Computed values

[RPBE on r2SCAN+rVV10 geometries] shorted capacitor of tetragonal (P4mm) BaTiO3 (001) on SrO-ended SrRuO3(001) and under TiN(001), 17 cation planes thick, ending in TiO2, cubic perovskite SrRuO3 and rock-salt TiN strained to fit the film, abrupt single-domain model, polarized away from the top interface (remark: the same calculation in HSE06 missed its lab check; the top electrode is strained by up to 6.1%; sensitive to the k-mesh; sensitive to spin; a band edge is near the Fermi level in r2SCAN+rVV10, so carriers may spill into the film; electrons in the film probably pin an interface's barrier): electron SBH at the interface on the tail side of the polarization vector = 0.04 eV, electron barrier height for polarization directed toward the interface = 0.00 eV, p-type Schottky barrier with polarisation pointing away from the interface = 1.87 eV, depth of the valence-band maximum below the electrode Fermi level (P toward the interface) = 1.91 eV
[RPBE on r2SCAN+rVV10 geometries] a shorted capacitor of polar (Pca21) Hf0.5Zr0.5O2 (001) between W(110) electrodes, 8 cation planes thick, ordered alloy, bcc W strained to fit the film, abrupt single-domain model, polarization counted from cubic fluorite, with Mo in place of the metal of the electrode's first plane at its top interface, polarized away from the top interface (remark: the same calculation in HSE06 missed its lab check): electron SBH at the interface on the tail side of the polarization vector = 1.43 eV, electron barrier height for polarization directed toward the interface = 1.83 eV, p-type Schottky barrier with polarisation pointing away from the interface = 2.73 eV, depth of the valence-band maximum below the electrode Fermi level (P toward the interface) = 2.34 eV
[PBEsol in Quantum ESPRESSO on r2SCAN+rVV10 geometries] a shorted capacitor of polar (Pca21) ZrO2 (001) between Ni-ended NiSi2(001) electrodes, 8 cation planes thick, fluorite-type NiSi2 strained to fit the film, abrupt single-domain model, polarization counted from cubic fluorite (remark: the same calculation in HSE06 missed its lab check; the electrode is strained by up to 5.8%): electron barrier height for polarization directed toward the interface = 2.48 eV, depth of the valence-band maximum below the electrode Fermi level (P toward the interface) = 1.34 eV
[r2SCAN+rVV10] a shorted capacitor of polar (Pca21) Hf0.5Zr0.5O2 (001) between N-ended TiN(111) electrodes, 8 cation planes thick, ordered alloy, rock-salt TiN strained to fit the film, abrupt single-domain model, polarization counted from cubic fluorite, with 1 O added for each outermost cation at its top interface, polarized away from the top interface (remark: the same calculation in HSE06 missed its lab check; an electrode reconstructed; sensitive to spin): electron SBH at the interface on the tail side of the polarization vector = 3.80 eV, electron barrier height for polarization directed toward the interface = 4.37 eV, p-type Schottky barrier with polarisation pointing away from the interface = 0.83 eV, depth of the valence-band maximum below the electrode Fermi level (P toward the interface) = 0.26 eV
[TASK on r2SCAN+rVV10 geometries] short-circuited NbN(111)/Al0.86Sc0.14N(0001)/NbN(111) capacitor with a wurtzite film and N-terminated electrodes, 8 cation planes thick, ordered alloy with zigzag chains of the rarer cation, rock-salt NbN strained to fit the film, single domain (remark: the same calculation in HSE06 missed its lab check; an electrode reconstructed; an interface reacted): electron SBH at the interface on the tail side of the polarization vector = 3.58 eV, electron barrier height for polarization directed toward the interface = 3.00 eV, p-type Schottky barrier with polarisation pointing away from the interface = 0.70 eV, depth of the valence-band maximum below the electrode Fermi level (P toward the interface) = 1.28 eV
[r2SCAN+rVV10] a shorted capacitor of polar (Pca21) Hf0.5Zr0.5O2 (001) between Pd(111) electrodes, 8 cation planes thick, ordered alloy, fcc Pd strained to fit the film, abrupt single-domain model, polarization counted from cubic fluorite (remark: the same calculation in HSE06 missed its lab check; the electrode is strained by up to 5.4%): electron SBH at the interface on the tail side of the polarization vector = 2.35 eV, electron barrier height for polarization directed toward the interface = 3.01 eV, p-type Schottky barrier with polarisation pointing away from the interface = 2.26 eV, depth of the valence-band maximum below the electrode Fermi level (P toward the interface) = 1.60 eV
[TASK on r2SCAN+rVV10 geometries] short-circuited Au(001)/PbTiO3(001)/Au(001) capacitor with a tetragonal P4mm film, 17 cation planes thick, ending in PbO, fcc Au strained to fit the film, abrupt single-domain model (remark: the same calculation in HSE06 missed its lab check; the electrode is strained by up to 5.7%): electron SBH at the interface on the tail side of the polarization vector = 1.89 eV, electron barrier height for polarization directed toward the interface = 0.50 eV, p-type Schottky barrier with polarisation pointing away from the interface = 0.60 eV, depth of the valence-band maximum below the electrode Fermi level (P toward the interface) = 1.99 eV
[PBEsol with a finer k-mesh on r2SCAN+rVV10 geometries] zero-bias MIM junction of FE Hf0.5Zr0.5O2(111) (Pca2_1) with Ru(0001) on both sides, 6 cation planes thick, ordered alloy, hcp Ru strained to fit the film, abrupt single-domain model, polarization counted from cubic fluorite, with Al in place of the metal of the electrode's first plane at its top interface, polarized away from the top interface (remark: the same calculation in HSE06 missed its lab check): electron SBH at the interface on the tail side of the polarization vector = 0.93 eV, electron barrier height for polarization directed toward the interface = 1.73 eV, p-type Schottky barrier with polarisation pointing away from the interface = 3.09 eV, depth of the valence-band maximum below the electrode Fermi level (P toward the interface) = 2.29 eV
[PBEsol on r2SCAN+rVV10 geometries] a shorted capacitor of wurtzite Zn0.67Mg0.33O (0001) between Rh(111) electrodes, 8 cation planes thick, ordered alloy with zigzag chains of the rarer cation, fcc Rh strained to fit the film, abrupt single-domain model (remark: the same calculation in HSE06 missed its lab check; a band edge is near the Fermi level in r2SCAN+rVV10, so carriers may spill into the film): electron SBH at the interface on the tail side of the polarization vector = -0.06 eV, electron barrier height for polarization directed toward the interface = 0.50 eV, p-type Schottky barrier with polarisation pointing away from the interface = 1.68 eV, depth of the valence-band maximum below the electrode Fermi level (P toward the interface) = 1.11 eV
[PBEsol with a finer k-mesh on r2SCAN+rVV10 geometries] shorted capacitor of wurtzite Al0.67Sc0.33N (0001) on Mo(110) and under Ru(0001), 8 cation planes thick, ordered alloy with zigzag chains of the rarer cation, bcc Mo and hcp Ru strained to fit the film, abrupt single-domain model, polarized toward the top interface (remark: the same calculation in HSE06 missed its lab check): electron SBH at the interface on the tail side of the polarization vector = 0.84 eV, electron barrier height for polarization directed toward the interface = 1.34 eV, p-type Schottky barrier with polarisation pointing away from the interface = 2.03 eV, depth of the valence-band maximum below the electrode Fermi level (P toward the interface) = 1.53 eV
[HSE06 band edges on the r2SCAN+rVV10 line-up] a shorted capacitor of polar (Pca21) ZrO2 (001) between Re(0001) electrodes, 8 cation planes thick, hcp Re strained to fit the film, abrupt single-domain model, polarization counted from cubic fluorite (remark: this method missed its lab check; the electrode is strained by up to 6.0%): electron SBH at the interface on the tail side of the polarization vector = 1.81 eV, electron barrier height for polarization directed toward the interface = 2.71 eV, p-type Schottky barrier with polarisation pointing away from the interface = 3.76 eV, depth of the valence-band maximum below the electrode Fermi level (P toward the interface) = 2.87 eV
[PBEsol on r2SCAN+rVV10 geometries] ferroelectric Pca2_1 Hf0.5Zr0.5O2(001) film sandwiched between O-terminated RuO2(100) electrodes under short-circuit conditions, 8 cation planes thick, ordered alloy, rutile RuO2 strained to fit the film, abrupt single-domain model, polarization counted from cubic fluorite, with 1/2 H added for each outermost cation at its top interface, polarized toward the top interface (remark: the same calculation in HSE06 missed its lab check; an electrode reconstructed; sensitive to spin): electron SBH at the interface on the tail side of the polarization vector = 3.11 eV, electron barrier height for polarization directed toward the interface = 1.89 eV, p-type Schottky barrier with polarisation pointing away from the interface = 0.92 eV, depth of the valence-band maximum below the electrode Fermi level (P toward the interface) = 2.14 eV
[PBEsol with a finer k-mesh on r2SCAN+rVV10 geometries] polar o-phase (Pca21) ZrO2(001) with CoAl(110) top and bottom contacts shorted together, 8 cation planes thick, CsCl-type CoAl strained to fit the film, abrupt single-domain model, polarization counted from cubic fluorite (remark: the same calculation in HSE06 missed its lab check; the electrode is strained by up to 6.5%; sensitive to spin): electron SBH at the interface on the tail side of the polarization vector = 0.90 eV, electron barrier height for polarization directed toward the interface = 1.96 eV, depth of the valence-band maximum below the electrode Fermi level (P toward the interface) = 1.90 eV
[TASK on r2SCAN+rVV10 geometries] shorted wurtzite-Al0.67Sc0.33N (0001) capacitor with Mo(110) as the lower and W(110) as the upper electrode, 8 cation planes thick, ordered alloy with zigzag chains of the rarer cation, bcc Mo and bcc W strained to fit the film, abrupt single-domain model, polarized toward the top interface (remark: the same calculation in HSE06 missed its lab check): electron SBH at the interface on the tail side of the polarization vector = 1.43 eV, electron barrier height for polarization directed toward the interface = 1.88 eV, p-type Schottky barrier with polarisation pointing away from the interface = 2.57 eV, depth of the valence-band maximum below the electrode Fermi level (P toward the interface) = 2.12 eV
[LDA on r2SCAN+rVV10 geometries] a shorted capacitor of polar (Pca21) ZrO2 (001) between Mo(110) electrodes, 8 cation planes thick, bcc Mo strained to fit the film, abrupt single-domain model, polarization counted from cubic fluorite, with 1/2 N added for each outermost cation at its top interface, polarized toward the top interface (remark: the same calculation in HSE06 missed its lab check): electron SBH at the interface on the tail side of the polarization vector = 1.11 eV, electron barrier height for polarization directed toward the interface = 0.66 eV, p-type Schottky barrier with polarisation pointing away from the interface = 2.72 eV, depth of the valence-band maximum below the electrode Fermi level (P toward the interface) = 3.17 eV
[PBEsol with a finer k-mesh on r2SCAN+rVV10 geometries] zero-bias MIM junction of FE Hf0.5Zr0.5O2(001) (Pca2_1) with Mo(110) on both sides, 8 cation planes thick, ordered alloy, bcc Mo strained to fit the film, abrupt single-domain model, polarization counted from cubic fluorite, with Hf in place of all the outermost cations at its top interface, polarized away from the top interface (remark: the same calculation in HSE06 missed its lab check): electron SBH at the interface on the tail side of the polarization vector = 1.31 eV, electron barrier height for polarization directed toward the interface = 1.40 eV, p-type Schottky barrier with polarisation pointing away from the interface = 2.73 eV, depth of the valence-band maximum below the electrode Fermi level (P toward the interface) = 2.64 eV
[HSE06 band edges on the r2SCAN+rVV10 line-up] a shorted capacitor of polar (Pca21) ZrO2 (111) between Ru(0001) electrodes, 6 cation planes thick, hcp Ru strained to fit the film, abrupt single-domain model, polarization counted from cubic fluorite, with 1/2 O removed for each outermost cation at its top interface, polarized away from the top interface (remark: this method missed its lab check): electron SBH at the interface on the tail side of the polarization vector = 1.84 eV, electron barrier height for polarization directed toward the interface = 2.24 eV, p-type Schottky barrier with polarisation pointing away from the interface = 3.65 eV, depth of the valence-band maximum below the electrode Fermi level (P toward the interface) = 3.25 eV
[LDA on r2SCAN+rVV10 geometries] a shorted capacitor of polar (Pca21) HfO2 (001) between Mo(110) electrodes, 8 cation planes thick, bcc Mo strained to fit the film, abrupt single-domain model, polarization counted from cubic fluorite, with 1/2 O removed and 1/2 N added for each outermost cation at its top interface, polarized away from the top interface (remark: the same calculation in HSE06 missed its lab check): electron SBH at the interface on the tail side of the polarization vector = 1.73 eV, electron barrier height for polarization directed toward the interface = 2.00 eV, p-type Schottky barrier with polarisation pointing away from the interface = 2.58 eV, depth of the valence-band maximum below the electrode Fermi level (P toward the interface) = 2.31 eV